Simulation summary

When the Zr-Ti-Sn-Pb compound Zr3Ti3Sn2Pb (P-62m) is calculated with PBEsol, the min. optical phonon freq. at Γ (imag. as negative) is 88.37 cm^-1.

When Co2Cu3Pt3 (Pm) (on the lattice of Co2Cu3Ni3) is calculated with HSE06, the calculated electronic band gap is 0.0 eV.

When the Fe-Co-Ni compound Fe14CoNi (I4/mmm) (+2% biaxial strain in the (001) plane) is calculated with PBEsol+SOC, the net magnetization is 2.3 μB per atom.

We ran PBEsol on VTi2Si2C5 (P3m1) (+1.5% biaxial strain in the (11-20) plane) and found that its DOS within ~0.2 eV of EF is 0.516 states/eV per atom, its spin polarization near the Fermi level is 17.48 %, its maximum local spin moment is 0.220 μ_B, its E_strain is 5.347 meV atom⁻¹ and its average in-plane stress (tensile positive) is 5.053 GPa.